Computed values

amorphous Si63B22Zn15 oxide by r2SCAN+rVV10 (remark: a learned potential made the glass) -> ρ 2.519 g/cm3, Young's modulus 56.641 GPa, mean number of nearest neighbours around a cation 3.776, bond length (mean) 1.627 angstrom, energy of formation ΔE_f -2.703 eV/atom